Simulation summary

r2SCAN predicts that MgCrN2 (space group R-3m) has a net spin moment of 0.5 μB per atom.
r2SCAN+D4 gives CuSeCN (space group P63mc) an electron effective mass for density of states calculations of 3.22 m_e, a smallest splitting between the lowest and next conduction bands near the conduction band minimum of 0.21 eV, a minimum directional electron effective mass of 0.44 m_e, a m*e along the heaviest axis of 2.52 m_e, an energy separation to the next conduction band at the CBM of 0.49 eV and a hole DOS mass of 1.31 m_e.
r2SCAN+rVV10 with independent particles and HSE06's gap, where absorption reaches 1 per μm gives K2Au2SnS4 (space group P-1) (remark: by direct transitions alone, 0.47 eV above the indirect gap) a photon energy at α = 1 × 10⁴ cm⁻¹ of 3.14 eV.
r2SCAN predicts that orthorhombic BaSrBi₂ (space group Pmma) has a net spin moment of 0.0 μB per atom.
r2SCAN+rVV10 predicts that BaMg2Bi2 (space group P-3m1) has a mh* along the heaviest direction of 0.60 m_e, a splitting between the top two valence bands at the VBM of 0.00 eV, a smallest splitting between the lowest and next conduction bands near the conduction band minimum of 0.34 eV, a minimum VB1–VB2 splitting over states near the VBM of 0.00 eV, a larger of the average electron and hole effective masses of 0.40 m_e and an e–h directional contrast of 4.0.
r2SCAN predicts that Ba4SnTe5 (space group Imm2) has a ΔHf of -1.7 eV/atom.
an independent-particle absorption spectrum (r2SCAN+D4, shifted to HSE06's gap) gives orthorhombic W₂O₅Cl₂ (space group Fmm2) (remark: by direct transitions alone, 0.18 eV above the indirect gap) a photon energy at α = 1 × 10⁴ cm⁻¹ of 3.38 eV.
r2SCAN gives cubic NaHg (space group Fd3̄m) a width of the photon-energy range with indefinite permittivity of 0.00 eV, a metric chroma (C*) of 10, a L* colour parameter of 83, an a* (CIE 1976 L*a*b*) of -10, a b* value of -1 and a lowest plasma energy Ep over electric-field directions of 5.45 eV.